DFT results

Compound; Case; Theory; Bond angle B-F-Si [degrees]
4H-SiC; complex of C-site B and a F interstitial defect, 4H polytype, charge +1, Cs symmetry, atom: the defect's F, with 1 B and 1 Si as neighbours; r2SCAN meta-GGA; 144